Calculated properties

With DFT (r2SCAN), we obtain for Sr₃AgPtO₆ in R3̄c a √⟨u²⟩ per Cartesian component for Ag at 298 K of 0.144 Å, a √⟨u²⟩ per Cartesian component for Sr at 298 K of 0.081 Å, a √⟨u²⟩ per Cartesian component for Pt at 298 K of 0.058 Å and a √⟨u²⟩ per Cartesian component for O at 298 K of 0.089 Å.
Calculations on Li₆Pb₂O₇ in P1̄ with DFT (r2SCAN) yield a √⟨u²⟩ per Cartesian component for Li at 298 K of 0.128 Å, a √⟨u²⟩ per Cartesian component for Pb at 298 K of 0.076 Å and a √⟨u²⟩ per Cartesian component for O at 298 K of 0.111 Å.
With DFT (r2SCAN), we obtain for AgAuSe₄ in P2/c a √⟨u²⟩ per Cartesian component for Ag at 298 K of 0.155 Å, a √⟨u²⟩ per Cartesian component for Au at 298 K of 0.105 Å and a √⟨u²⟩ per Cartesian component for Se at 298 K of 0.114 Å.
With r2SCAN+rVV10, we obtain for Ca₅MnSe₆ in C2/m a √⟨u²⟩ per Cartesian component for Ca at 298 K of 0.096 Å, a √⟨u²⟩ per Cartesian component for Mn at 298 K of 0.128 Å and a √⟨u²⟩ per Cartesian component for Se at 298 K of 0.092 Å.
With DFT (r2SCAN), we obtain for Nd₂SiO₅ in P2₁/c a √⟨u²⟩ per Cartesian component for Nd at 298 K of 0.069 Å, a √⟨u²⟩ per Cartesian component for Si at 298 K of 0.066 Å and a √⟨u²⟩ per Cartesian component for O at 298 K of 0.086 Å.
Calculations on Ca4P2O in I4/mmm with DFT (r2SCAN) yield a √⟨u²⟩ per Cartesian component for Ca at 298 K of 0.108 Å, a √⟨u²⟩ per Cartesian component for P at 298 K of 0.093 Å and a √⟨u²⟩ per Cartesian component for O at 298 K of 0.109 Å.
Calculations on Zn₃Ta₂O₈ in C2/c with DFT (r2SCAN) yield a √⟨u²⟩ per Cartesian component for Zn at 298 K of 0.091 Å, a √⟨u²⟩ per Cartesian component for Ta at 298 K of 0.072 Å and a √⟨u²⟩ per Cartesian component for O at 298 K of 0.089 Å.
With DFT (r2SCAN), we obtain for Li₃Sr₂TaN₄ in Pnnm a √⟨u²⟩ per Cartesian component for Li at 298 K of 0.112 Å, a √⟨u²⟩ per Cartesian component for Sr at 298 K of 0.093 Å, a √⟨u²⟩ per Cartesian component for Ta at 298 K of 0.060 Å and a √⟨u²⟩ per Cartesian component for N at 298 K of 0.089 Å.